Calculated properties

Mn$_9$Cu$_3$C$_2$N (P$\bar{3}$m1) by AM05 -> DOS within ~0.4 eV of E$_F$ 0.999 states/eV per atom, spin polarization near the Fermi level -5.62 %, largest local spin magnetic moment μ$_{spin}$ 2.087 μ_B
TaWMo2N4 (P3m1), neutral Mo-on-Ta antisite, 32-atom cell by PBEsol -> DOS within ~0.4 eV of E$_F$ 0.333 states/eV per atom